Computed values

DFT (LDA) gives beryllium- and oxygen-doped cubic rocksalt Al0.75Sc0.25N (2.08% of cation sites and 2.08% of anion sites, respectively) (σ = 0, single SQS configuration, Al35Sc12BeN47O) (remark: not checked against measurements) a unit-cell edge length a of 4.135 Å.
r2SCAN+rVV10 predicts that the band of the C-H stretch of CH bonded to two C and Mo (the higher in wavenumber of 2 such; 2 modes per cell) at the reacting site after the step aniline → NHPh* + H* (aniline dissociates at a bond to H) on clean Mo(110) surface (A_cell = 1.1 nm²) (remark: the product may have lower forms) has an avg. bond length (stretching bonds) of 1.085 Å and a Cartesian interatomic force constant along the bond of 32.4 eV/Å².
DFT (r2SCAN) predicts that a Ga vacancy near the interface of amorphous Al2O3 on β-Ga2O3(-201) (interface 1, 2.3 Å deep in β-Ga2O3) (remark: one site in one model; includes a wider rearrangement of the stack; the same calculation in HSE06 missed its lab check) has a (+2/+1) charge transition level above the VBM of β-Ga2O3 of 0.53 eV, a (+2/-1) charge transition level above the VBM of β-Ga2O3 of 0.46 eV and a (+1/-1) charge transition level above the VBM of β-Ga2O3 of 0.43 eV.
r2SCAN on HSE06 geometries gives the Ta_Hf–Al_Zr complex in ordered Hf0.5Zr0.5O2 (space group Pc) (polar orthorhombic phase, Hf and Zr in alternate (001) planes, charge -1, spin 1/2, about C1 symmetry, nucleus: O with 2 Zr at 2.03 to 2.17 Å and 1 Hf at 2.11 Å, 3.58 Å from the atom with the most spin) a ¹⁷O quadrupolar coupling constant C_Q of 1.37 MHz and a Voronoi spin population of the atom of 0.011 electrons.
r2SCAN ΔSCF on r2SCAN+rVV10 geometries predicts that an N atom (in C8H24N4Ta; bonded to 2 C and Ta; N-C 1.44 Å, N-Ta 2.06 Å) of reacted Ta(NMe2)5 (split into C8H24N4Ta (on Rh) and C2H6N (on Rh)) on bare Rh(111) (coverage 1.01 per nm²) (remark: not checked against measurements; other products may be lower; the hole is probably overscreened in this small cell; a charge-transfer final state, so the main line may lie higher) has a core-level N 1s binding-energy shift (relative to N bonded to 2 C and Ta in gaseous Ta(NMe2)5, a mean over 5 such atoms, after adding the adsorbate-free surface's work function) of 0.17 eV and a final-state (screening) part of the N 1s shift (relative to N bonded to 2 C and Ta in gaseous Ta(NMe2)5, a mean over 5 such atoms, after adding the adsorbate-free surface's work function) of -1.61 eV.
DFT (r2SCAN) gives Mn substituting for Si at the coincidence interface of Si-terminated CoSi2(111) with Ta-terminated WC-type TaN(0001) (one solute atom per 0.86 nm², matched at 7:12 surface cells, rotated by 10.9°, TaN strained by -2.2% and -2.2%) (remark: not checked against measurements; an idealized interface, with no sites tried inside the TaN; the conductor would break within itself first) a free-surface segregation energy from a substitutional site in bulk CoSi2 (negative if bound), solute on the CoSi2 fracture surface of -0.72 eV.
ωB97M-V//ωB97X-D3(BJ) gives the gas-phase reaction MoOCl3 + CH3CH(CH3)OH → MoO(CH3CH(CH3)O)Cl2 + HCl (remark: this method missed its lab check on transition metals' reaction enthalpies) a H(products) − H(reactants) at 298 K of -13.4 kJ/mol, a Gibbs free energy of reaction at 100 °C and 1 bar of 2.7 kJ/mol, a Gibbs free energy of reaction at 200 °C and 1 bar of 7.4 kJ/mol, a Gibbs free energy of reaction at 300 °C and 1 bar of 11.9 kJ/mol and a Gibbs free energy of reaction at 400 °C and 1 bar of 16.4 kJ/mol.
PBEsol on HSE06 geometries predicts that the In_Sn–Al_Sn complex in rutile SnO2 (charge -1, spin 1/2, about Cs symmetry, nucleus: Sn with 6 O at 2.01 to 2.18 Å, 2.18 Å from the atom with the most spin) (remark: the isotropic part lacks core polarization) has a Fermi contact term of the ¹¹⁹Sn hyperfine interaction of 162 MHz and an anisotropic ¹¹⁹Sn hyperfine coupling constant b (A∥ = a + 2b) of 5.15 MHz.
HSE06-D3(BJ)//r2SCAN+rVV10 gives the etch step (*N)2(*NH)SiF + HCl(g) → (*N)(*NH)SiClF + *NH (HCl breaking the Si-N back bond (to *N)) on F/NH-terminated a-Si3N4 (4.3 F/nm², 4.3 NH/nm²) (fourfold-coordinated Si, initially 1.59 Å from F and 1.69/1.80/1.84 Å from its N neighbors, 1.80 Å bond dissociates, 1.16 nm² simulation cell) (remark: r2SCAN+rVV10 missed its lab check on barriers; a ligand bridges two atoms, which the equation doesn't show; its edge-sharing tetrahedra may be unusually reactive; one patch of a glass that a learned potential made; one site of one small amorphous model; the surface is metastable, as it has a lower form) a reverse barrier of 0.61 eV.
PBEsol on HSE06 geometries gives the Hf_Al–Ca_Al complex in wurtzite AlN (charge +1, spin 1/2, about C1 symmetry, nucleus: Hf with 4 N at 1.98 to 2.05 Å, part of the defect, 4.74 Å from the atom with the most spin) a Voronoi spin population of the atom of 0.000 electrons.
rev-vdW-DF2 gives the band of the Mo-O stretch of O bonded to Mo and Zn (one mode per cell) at the reacting site after the step MoO2Cl2 → MoO2Cl* + Cl* on bare wz-ZnO(10-10) (A_cell = 1.3 nm²) (remark: such values missed their lab check in r2SCAN+rVV10; the product may have lower forms) a harmonic vibrational frequency of 837 cm-1.
LAK on r2SCAN geometries predicts that a Ga atom (with a share of the trapped electrons; neighbours O at 1.89, 1.91 and 2.04 Å; nearest metal In at 2.59 Å; 2.1 Å from the defect) at an O vacancy (charge 0; the missing O was bonded to 3 In and 1 Ga; nearest metals In at 1.7 Å, Ga at 2.1 Å, In at 2.3 Å, In at 2.4 Å and Ga at 3.0 Å) in amorphous In-Ga oxide (In:Ga = 1:2) (remark: such values missed their lab check; a learned potential made the glass; the sign means little, as η is near 1) has a C_Q (e²qQ/h) of ⁷¹Ga of -24.7 MHz and an asymmetry parameter of the nuclear quadrupole interaction of 0.88.
r2SCAN+rVV10 predicts that the reaction Si-O + HCl → Si-Cl + H-O of one molecule with one Si-O bond in amorphous Al2SiO5 (mean over 3 typical bonds) (remark: this method missed its lab check on reaction energies; a learned potential made the glass; the search is unsure in glasses with a metal; many such bonds gave no path; at some sites it includes a lasting rearrangement of the glass) has a product-state energy with the free molecule plus empty glass as the zero of energy (negative = more stable) of 1.55 eV.
r2SCAN ΔSCF on r2SCAN+rVV10 geometries predicts that a surface Ni atom (bonded to 5 Si, and to C and Ni of the adsorbate; 0.3 Å above the adsorbate-free surface's top heavy atom) beside intact adsorbed Ni(CO)4 on bare NiSi(010), in the setting Pnma, whose b is the shortest axis (coverage 0.89 per nm²) (remark: its lab check passed, but had no case like this; the thin slab distorts; the surface is metastable, as it has a lower form; partly dissociated, with a bond stretched by over 18%; at best metastable, as a reacted form is lower) has a Ni 2p3/2 binding energy shift relative to the substrate peak of -0.35 eV, an initial-state term of ΔE_B(Ni 2p3/2) relative to the substrate line of -0.17 eV and a relaxation contribution to the Ni 2p3/2 chemical shift with respect to the substrate peak of -0.18 eV.
G0W0@ωB97X-D3(BJ)//ωB97X-D3(BJ) gives gaseous InEtCl2 (name: dichloro(ethyl)indium) (remark: not checked against measurements) a vertical ionization energy from occupied level 2 (counted from the HOMO, degenerate levels as one) of 11.3 eV, a vertical ionization energy from occupied level 3 (counted from the HOMO, degenerate levels as one) of 11.8 eV, a vertical ionization energy from occupied level 4 (counted from the HOMO, degenerate levels as one) of 12.2 eV, a vertical ionization energy from occupied level 5 (counted from the HOMO, degenerate levels as one) of 13.4 eV, a vertical ionization energy from occupied level 6 (counted from the HOMO, degenerate levels as one) of 13.8 eV and a vertical ionization energy from occupied level 7 (counted from the HOMO, degenerate levels as one) of 14.3 eV.
HISS gives interstitial H near the interfaces of HfO2 over SiO2 on Si(110) (1.8 Å into the amorphous SiO2 from interface 1, the upper (110) face of Si against SiO2, bonded to 1 O at charge +1, bonded to 1 Hf + 1 Si at charge -1) (remark: one site in one model; the H stays a proton, with its electrons on the stack's own atoms; its depth differs with its charge; the same calculation in HSE06 missed its lab check) a defect effective U parameter centered on charge state 0 of -1.25 eV.
HSE06 on r2SCAN geometries predicts that an O atom (bonded to 2 In and 2 Zn; 3.05 Å from the defect) at interstitial H (charge +1; as a hydroxyl; nearest metals Zn at 2.3 Å, In at 2.6 Å, In at 2.7 Å, In at 2.8 Å and In at 3.0 Å) in amorphous InZnO_x (In/Zn = 2/1) (remark: such values missed their lab check; a learned potential made the glass) has a nuclear quadrupole coupling constant C_Q of ¹⁷O of -3.43 MHz.
HISS predicts that a threefold-coordinated Sb bonded to two N and one O, in place of a Si dangling bond, near the Si4O5N2/Si(001) interface (at a depth of 4.1 Å in amorphous Si4O5N2 from interface 1) (remark: one site in one model; not checked against measurements) has a passivation reaction energy (negative if exothermic) exchanging atoms with rhombohedral Sb and Si (Fermi level at mid-gap of Si) of 2.66 eV.
r2SCAN-D4//ωB97X-D3(BJ) gives the gas-phase abstraction Zr(N(CH3)2)4 + H → Zr(CH3NCH2)(N(CH3)2)3 + H2 (remark: the same calculation in ωB97M-V missed its lab check on transition metals' reaction enthalpies) a H(products) − H(reactants) at 298 K of -77.2 kJ/mol.
DFT (LDA) gives ferroelectric orthorhombic ZrO2 (space group Pca21) with 1.56% of the anion sites occupied by Se (homogeneous switching, Pca2_1 → Pbcm → Pca2_1 with O crossing the cation planes, stress-free Zr32O63Se cell) (remark: the same calculation in r2SCAN+rVV10 missed its lab check; real films switch at far lower fields) an intrinsic E_c from the steepest slope of the path (forward) of 12.7 MV/cm and an intrinsic coercive field for backward switching, from the steepest slope of the energy path of 12.7 MV/cm.
hybrid DFT (HSE06) gives a vacancy of Ga next to interstitial H in zinc-blende GaP (space group F-43m) (charge 0, spin 1, about C3v symmetry, nucleus: P with 4 Ga at 2.36 to 2.37 Å, 3.9 Å from the atom with the most spin, mean of 3 alike) (remark: the isotropic part lacks core polarization) an isotropic ³¹P hyperfine coupling constant of 9.57 MHz and an anisotropic part of the ³¹P hyperfine tensor, (A∥ − a_iso)/2 of 6.22 MHz.
RPBE predicts that diffusion of the Si self-interstitial along the coincidence interface of tetragonal WSi2(110) with Ti-terminated TiN(111) (matched at 4:9 surface cells, rotated by 0.2°, TiN strained by 1.2% and 0.4%) (remark: the same calculation in r2SCAN missed its lab check; an idealized interface) has a migration barrier in the easiest direction minus the bulk's, plus the segregation energy of -1.98 eV.
DFT (r2SCAN) predicts that a Zn atom (bonded to 4 O; 2.79 Å from the defect) at an O vacancy (charge +2; the missing O was bonded to 4 Zn; nearest metals Zn at 1.5 Å, Zn at 1.9 Å, Zn at 2.8 Å, Zn at 2.9 Å and Zn at 3.0 Å) in amorphous InZnO_x (In/Zn = 1/3) (remark: not checked against measurements; a learned potential made the glass; includes a lasting rearrangement of the glass; without the cell's charged background, about 0.2 eV higher per unit of positive charge; with the core hole its sign may differ) has an initial-state chemical shift of the Zn 1s binding energy from its mean in the defect-free film of 0.18 eV and an initial-state zinc 1s core-electron binding energy minus that of the same atom without the defect of 0.46 eV.
binary-encounter-Bethe (BEB) theory on G0W0 levels//ωB97X-D3(BJ) predicts that gaseous SiF4(py) (name: tetrafluoro(pyridine)silicon) (remark: not checked against measurements) has an electron impact energy at maximum σ_ion of 93 eV.